Compound & Case & Theory & Remark & Leading-edge position of the O K-edge XAS at σ$_{abs}$ = 0.25 Mb [eV] & Center of mass of the O K-edge XAS spectrum between 528 and 548 eV [eV] & O K-edge XANES peak energy (peak 1 of 2) [eV] & Photon energy of O K-edge absorption peak 2 of 2 [eV] \\
\hline
amorphous In-Ga-O with In:Ga = 1:2 & O atom (neighbours Ga at 1.82 Å (which has 4 O), Ga at 1.84 Å (4 O); 3.78 Å from the defect) at an O vacancy (charge 0; the missing O was bonded to 2 In and 1 Ga; nearest metals In at 1.6 Å, Ga at 1.8 Å, In at 2.7 Å, Ga at 3.0 Å and Ga at 3.3 Å), broadened by 1 eV, energy scale aligned to the experimental peak of ZnO & r2SCAN with half a core hole & such values missed their lab check; a learned potential made the glass & 531.93 & 538.58 & 537.0 & 542.4 \\